Simulation summary

Within harmonic transition-state theory on r2SCAN+rVV10//rev-vdW-DF2, the decomposition of AlH(CH$_3$)$_2$* to AlH(CH$_3$)* + CH$_3$* on Cp-covered Al/Ni-terminated NiAl(110) at 3.7 Cp/nm² (periodic surface cell of 1.64 square nanometres) (remark: the same calculation in rev-vdW-DF2 missed its lab check on clean surfaces' barriers; the layer rearranges into a higher form than its reference, and a lower one may exist; the barrier may be far too high, as the path may not begin at the reactant's lowest pose) is found to have a log10 of the forward rate constant in s⁻¹ (200 °C) of 8.2, a log10 of the forward rate constant in s⁻¹ (300 °C) of 8.9 and a log10 of the forward rate constant in s⁻¹ (400 °C) of 9.4.

Within HSE06 ΔSCF on r2SCAN+rVV10 geometries, a surface O atom (bonded to H and Hf, and to Ir of the adsorbate; 0.1 Å above the adsorbate-free surface's top heavy atom) beside the adsorbed product of the step O-H* + Ir(acac)3 → O-Ir(acac)2* + Hacac on hydroxylated monoclinic HfO2(-111), with 2.3 terminal OH and 2.3 bridging OH per nm² (coverage 0.76 per nm²) (remark: its lab check passed, but had no case like this; the product may have lower forms) is found to have a core-level O 1s binding energy (from the vacuum level of the adsorbate-free surface, calibrated to one measured line) of 536.65 eV and a core-level O 1s binding-energy shift (relative to the substrate's own line) of 1.45 eV.

Within HSE06 on r2SCAN geometries, a recoiling W atom in WS2 (2H polytype, bonded to 6 S, 150-atom cell at 0 K, at r2SCAN+rVV10's lattice, kicked along [1 -0.71 -0.29 -0.73], 24° from pointing at a bonded neighbour, on a line that passes 1.0 Å from the S atom 2.2 Å ahead, one trajectory after a recoil of 18.8 eV) (remark: not checked against measurements) is found to have an energy stored in the relaxed damage of 10.27 eV.

Within r2SCAN+rVV10, the reaction Si-O + CH3OH → Si-OCH3 + H-O of one molecule with one Si-O bond in amorphous HfSiO4 (at one 1.66 Å bond picked as typical, with the attacked Si bonded to 4 O, and the leaving O to 1 Si and 2 Hf at angles of 100° and 101° to the bond) (remark: barely checked against measurements; a learned potential made the glass; other bonds change too; probably about 0.2 eV too low, to judge by coupled cluster on molecules; the search is unsure in glasses with a metal; the highest of 2 saddles; includes the molecule's move from another atom, where it may react more easily; a higher saddle may lie on the way) is found to have an activation barrier (from the molecule's lowest state beside the bond) of 2.11 eV.

Within PBEsol+SOC + Landauer transport, oxygen at the Σ17 (530) symmetric grain boundary with tilt axis [001] in body-centred cubic tungsten (interstitial solute, N/A = 3.42 nm⁻²) (remark: the same calculation in r2SCAN missed its lab check on pure metals' clean boundaries; the solute changed the boundary's structure; the functionals differ widely on the added resistance; may not be converged) is found to have a specific resistance added to the clean boundary's of -0.080 fΩ m², a specific resistance of 1.55 fΩ m², a mean electron reflection probability of 54.7 % and a Landauer conductance per area of 0.3540 ×10¹⁵ S/m².

Within HISS, hydrogen interstitial defect in a-In-Mg-O, In/Mg = 5/1 (model 1 (145 atoms/cell)) (remark: a learned potential made the glass; not checked against measurements) is found to have a transition level below conduction band (+1/-1, between each charge's most stable site, counting only the hydride at -1) of -0.86 eV and a transition level below conduction band (+1/-1, between each charge's most stable site) of -0.75 eV.

Within r2SCAN-D4/SMD//B3LYP-D4, H$_3$O⁺-driven hydrolytic Si–C bond breaking in aqueous solution for Si(OH)$_3$–CH$_2$F, a cluster model of an unexposed or plasma-treated low-k film (plus 3 explicit H2O, etchant conc. 1 M, proceeding associatively) (remark: this method missed its lab check; probably too high, as the hydronium must stay beside the bond) is found to have a Gibbs energy barrier at 25 °C (largest rise from the reactants or any minimum reached first) of 176.3 kJ/mol and a log10 of the Eyring rate per bond in s⁻¹ (25 °C, 1 mol/L of etchant) of -18.1.

The band of the O-H stretch of hydrogen-bonded OH bonded to Ga and In (one mode per cell) at the reacting site before the step O-AlCl2* + H2O → O-AlCl(OH)* + HCl (earlier: AlCl3 monomer binds at O-H and loses Cl as HCl) on amorphous InGaZnO4 with 6.9 OH per nm² (1.2 nm² cell) was studied in DFT (PBEsol) (remark: not checked against measurements; one small patch, and a learned potential made the glass; rough, from few k-points), where its infrared intensity (per cell, summed over both in-plane directions) equals 2300 km/mol.

An O atom (bonded to 2 Al at 1.69 to 1.71 Å with an angle of 121°; 3.2 Å from the defect's centre; 2.4 Å into the amorphous Al2O3 from the interface) at a Si dangling bond (backed by two Si and one O) (charge 0; spin moment 1 μB; 0.6 Å into the Si from the interface) in a stack of Si(001)–Al$_2$O$_3$ interface was studied in r2SCAN ΔSCF on HSE06 geometries (remark: atoms' shifts narrowly missed their lab check; one small model of the interface; the mean of any spin-split line), where its core-level O 1s binding-energy shift (relative to the same atom without the defect) equals -0.09 eV.

Vacancy-mediated Au diffusion in TaB$_2$ in #191 (substitutional on the Ta site, paired with V_Ta) was studied in r2SCAN meta-GGA (remark: not checked against measurements; the ideal crystal is unstable in this method; activation energies built on it missed their lab check), where its migration barrier (within the (001) plane) equals 5.69 eV, its upper bound on the migration barrier (in all three dimensions) equals 7.95 eV and its top of the highest hop in which the guest moves (above the lowest guest-vacancy pair) equals 5.69 eV.

Within r2SCAN meta-GGA, an O atom (bonded to 3 Ga; 2.61 Å from the defect) at an O vacancy (charge +2; the missing O was bonded to 2 Ga and 1 Zn; nearest metals Ga at 2.1 Å, Ga at 2.5 Å, Zn at 2.6 Å, Ga at 2.9 Å and Ga at 3.3 Å) in a-Ga-Zn-O (cation ratio Ga:Zn = 5:1) (remark: not checked against measurements; a learned potential made the glass; includes a lasting rearrangement of the glass; without the cell's charged background, about 0.2 eV higher per unit of positive charge; with the core hole its sign may differ) is found to have an initial-state O 1s binding-energy shift (relative to its element's mean in the defect-free film) of 0.11 eV and an initial-state O 1s binding-energy shift (relative to the same atom without the defect) of -0.33 eV.

the reaction CH3CH(CH3)OH* → CH3CH(CH2)OH* + H* on Rh(111) precovered with 1.9 (Cp) per nm² (1.57 nm² cell) was studied in optB88-vdW//rev-vdW-DF2 (remark: the same calculation in rev-vdW-DF2 missed its lab check on clean surfaces' barriers; the clean surface's cell may differ in width), where its energy of the transition state less that on the clean surface, both relative to the gas equals 0.13 eV.

Within r2SCAN+rVV10, the etch step (*O)3SiF + H(g) → (*O)2SiF• + *OH (H• breaking the Si-O back bond, from the O side) on SiO$_2$(101) (α-cristobalite, 4.9 F/nm²) (lateral cell size: 1.63 nm²) is found to have a length of the new O-H bond in the product of 0.96 Å.

An O atom (bonded to 3 Ga; 3.23 Å from the defect) at an O vacancy (charge +2; the missing O was bonded to 1 In and 2 Ga; nearest metals Ga at 2.1 Å, In at 2.3 Å, Ga at 3.1 Å, Ga at 3.5 Å and In at 3.6 Å) in a-In-Ga-O (cation ratio In:Ga = 1:5) was studied in r2SCAN meta-GGA (remark: not checked against measurements; a learned potential made the glass; without the cell's charged background, about 0.2 eV higher per unit of positive charge; with the core hole its sign may differ), where its initial-state O 1s binding-energy shift (relative to its element's mean in the defect-free film) equals 0.55 eV and its initial-state O 1s binding-energy shift (relative to the same atom without the defect) equals 0.14 eV.

Within TASK on r2SCAN+rVV10 geometries, HfS2 (P-3m1) with P on 1.04% of the S sites (3.1×10²⁰ cm⁻³) (bulk layered crystal, periodic array of neutral dopants, at the undoped r2SCAN+rVV10 lattice, no spin-orbit coupling) (remark: not checked against measurements) is found to have a shift on doping of the fourth-lowest level into which the valence band edge splits (minority spin) of 0.636 eV and a spectral weight of the fourth-lowest level into which the valence band edge splits (minority spin) of 13 %.

Within r2SCAN+rVV10 with PBEsol's Born charges and ε∞, anatase TiO$_2$:La,P (1 La and 1 P at Ti sites, 16-formula-unit cell) (lowest-energy config. found, stress = 0, SG P1, ideal anatase axes, a ≤ b, single domain, const. strain, T = 0 K) (remark: this method missed its lab check; the cell is polar, so this may be a frozen ferroelectric's response) is found to have a mean static permittivity of 39.0, a static permittivity along a of 40.0, a static permittivity along b of 50.2 and a static permittivity along c of 26.9.